Formula & Space group & System & Method & Remark & ⁹¹Zr Fermi contact term A_iso [MHz] \\
\hline
monoclinic zirconium(IV) oxide & - & H–F complex (H_{i}–F_{O}), charge +1, spin 1/2, on the O site with 3 Zr at a mean 2.09 Å, about C1 symmetry, nucleus: Zr with 6 O at 2.11 to 2.21 Å and 1 F at 2.23 Å, with the most spin & HSE & hardly checked against measurements for such a metal; this charge is never the stable one; much of the isotropic part may be the PAW potential's error; the isotropic part is numerically unsure by about 3 MHz; the orbital term is left out, and may be large; the isotropic part lacks core polarization & 67.1 \\
HfZrO4 & Pc & La on Hf's site, polar orthorhombic phase, Hf and Zr in alternate (001) planes, charge +2, spin 3/2, about C1 symmetry, nucleus: Zr with 7 O at 2.03 to 2.28 Å, 7.65 Å from the atom with the most spin & r2SCAN on HSE06 geometries & a lower, rearranged state exists; the defect's images may have set the spin's place; the isotropic part is numerically unsure by about 3 MHz; the isotropic part lacks core polarization; in a test radical the isotropic part was over 25% off the all-electron value & -4.00 \\